Computed values

Crystal; System; Method; Remark; Result
amorphous HfO2 with 6.7×10¹⁴ OH/cm²; "(cyclopentadienyl)tris(dimethylamido)hafnium adsorbed on a full inhibitor layer of 1,2,4-triazole (bound by triazole + OH* → C2H2N3* + H2O; 4.2 per nm²), less one molecule per cell,, A = 1.19 nm² per cell"; transition-state theory on r²SCAN+rVV10; "not checked against measurements; one patch of a glass that a learned potential made; with estimated vibrations"; "Arrhenius activation energy of molecular desorption at 250 °C 0.89 eV; log10 of the prefactor of molecular desorption in s⁻¹ at 250 °C 19.1; log10 of the molecular desorption rate constant in s⁻¹ at 150 °C 8.5; log10 of the molecular desorption rate constant in s⁻¹ at 250 °C 10.5; log10 of the molecular desorption rate constant in s⁻¹ at 350 °C 11.9"
a-MoO3 with 4.1 OH/nm² (Mo native oxide model); "MoO2Cl2 adsorbed on a full inhibitor layer of pyridine (bound by pyridine → C5H4N* + H*; 2.0 per nm²), A = 1.46 nm² per cell"; transition-state theory on r²SCAN+rVV10; "not checked against measurements; a structure isn't fully relaxed; its electronic state is in doubt; one patch of a glass that a learned potential made; with estimated vibrations"; "Arrhenius activation energy of molecular desorption at 400 °C 1.70 eV; log10 of the prefactor of molecular desorption in s⁻¹ at 400 °C 17.6; log10 of the molecular desorption rate constant in s⁻¹ at 250 °C 1.3; log10 of the molecular desorption rate constant in s⁻¹ at 400 °C 4.9; log10 of the molecular desorption rate constant in s⁻¹ at 550 °C 7.2"
bare W(110) surface; "tetrakis(dimethylamido)hafnium adsorbed on a full inhibitor layer of 1-hexene (bound by BuCHCH2 → C6H11* + ½ H2; 3.4 per nm²), A = 1.48 nm² per cell"; transition-state theory on rev-vdW-DF2//r²SCAN+rVV10; "not checked against measurements; with estimated vibrations"; "Arrhenius activation energy of molecular desorption at 250 °C 0.66 eV; log10 of the molecular desorption rate constant in s⁻¹ at 150 °C 11.2; log10 of the molecular desorption rate constant in s⁻¹ at 250 °C 12.7"
bare TiN(100); "tricarbonyl(1,3-cyclohexadiene)ruthenium adsorbed on a full inhibitor layer of trimethoxy(propyl)silane (bound by Si(nPr)(OMe)3 → SiC5H13O2* + CH3O*; 1.7 per nm²), less one molecule per cell,, 1.78 nm² cell"; transition-state theory on optB88-vdW//r²SCAN+rVV10; "not checked against measurements; with estimated vibrations"; "Arrhenius activation energy of molecular desorption at 250 °C 1.06 eV; log10 of the molecular desorption rate constant in s⁻¹ at 150 °C 7.2; log10 of the molecular desorption rate constant in s⁻¹ at 250 °C 9.6; log10 of the molecular desorption rate constant in s⁻¹ at 350 °C 11.2"
bare Ru(0001) surface; "bis(cyclopentadienyl)cobalt adsorbed on a full inhibitor layer of acetylacetone (enol) (bound by Hacac → C5H7O2* + ½ H2; 2.5 per nm²), A = 1.57 nm² per cell"; transition-state theory on r²SCAN+rVV10; "not checked against measurements; with estimated vibrations"; "Arrhenius activation energy of molecular desorption at 250 °C 0.78 eV; log10 of the prefactor of molecular desorption in s⁻¹ at 250 °C 16.5; log10 of the molecular desorption rate constant in s⁻¹ at 150 °C 7.2; log10 of the molecular desorption rate constant in s⁻¹ at 250 °C 9.0; log10 of the molecular desorption rate constant in s⁻¹ at 350 °C 10.2"
α-cristobalite SiO2(101) with 4.9 Cl per nm²; bis(cyclopentadienyl)ruthenium adsorbed, 1.63 nm² cell; transition-state theory on r²SCAN+rVV10; not checked against measurements; "Arrhenius activation energy of molecular desorption at 250 °C 0.38 eV; log10 of the prefactor of molecular desorption in s⁻¹ at 250 °C 16.3; log10 of the molecular desorption rate constant in s⁻¹ at 150 °C 11.7; log10 of the molecular desorption rate constant in s⁻¹ at 250 °C 12.6"
amorphous Si3N4, surface groups: 4.3 NH2/nm² + 4.3 NH/nm²; "bis(ethylcyclopentadienyl)ruthenium adsorbed on a full inhibitor layer of phenol (bound by phenol → C6H5O* + H*; 1.7 per nm²), A = 1.16 nm² per cell"; transition-state theory on rev-vdW-DF2//r²SCAN+rVV10; "not checked against measurements; one patch of a glass that a learned potential made; the slab has a lower form; with estimated vibrations"; "Arrhenius activation energy of molecular desorption at 250 °C 0.84 eV; log10 of the molecular desorption rate constant in s⁻¹ at 150 °C 8.2; log10 of the molecular desorption rate constant in s⁻¹ at 250 °C 10.1; log10 of the molecular desorption rate constant in s⁻¹ at 350 °C 11.4"
0.50 ML O/Mo(110) in the (2×1) phase (3-fold hollow sites); "MoCl5 adsorbed on a full inhibitor layer of butanethiol (bound by BuSH → C4H9S* + ½ H2; 5.0 per nm²), less one molecule per cell,, A = 1.82 nm² per cell"; transition-state theory on optB88-vdW//r²SCAN+rVV10; "not checked against measurements; each molecule is taken to wait as the bound ion; the adsorbed precursor is ionized, so this holds only at about one per cell; the reference layer relaxed to a lower form; with estimated vibrations"; "Arrhenius activation energy of molecular desorption at 400 °C 1.39 eV; log10 of the molecular desorption rate constant in s⁻¹ at 250 °C 3.4; log10 of the molecular desorption rate constant in s⁻¹ at 400 °C 6.4; log10 of the molecular desorption rate constant in s⁻¹ at 550 °C 8.3"
bare Cu(110) surface; "MoCl5 adsorbed on a full inhibitor layer of (dimethylamino)trimethylsilane (bound by SiMe3(NMe2) → SiC5H14N* + ½ H2; 1.9 per nm²), less one molecule per cell,, A = 1.08 nm² per cell"; transition-state theory on rev-vdW-DF2//r²SCAN+rVV10; "not checked against measurements; the inhibitors move aside, over an unknown barrier; with estimated vibrations"; "Arrhenius activation energy of molecular desorption at 400 °C 3.95 eV; log10 of the molecular desorption rate constant in s⁻¹ at 250 °C -19.7; log10 of the molecular desorption rate constant in s⁻¹ at 400 °C -11.3; log10 of the molecular desorption rate constant in s⁻¹ at 550 °C -5.9"
amorphous Al2O3 with 7.2×10¹⁴ OH/cm²; "diethylzinc adsorbed on a full inhibitor layer of (dimethylamino)trimethylsilane (bound by SiMe3(NMe2) + H* → SiC3H9* + C2H7N; 2.7 per nm²), less one molecule per cell,, A = 1.11 nm² per cell"; transition-state theory on optB88-vdW//r²SCAN+rVV10; "not checked against measurements; one patch of a glass that a learned potential made; the slab has a lower form; with estimated vibrations"; "Arrhenius activation energy of molecular desorption at 250 °C 1.27 eV; log10 of the molecular desorption rate constant in s⁻¹ at 150 °C 3.6; log10 of the molecular desorption rate constant in s⁻¹ at 250 °C 6.5; log10 of the molecular desorption rate constant in s⁻¹ at 350 °C 8.4"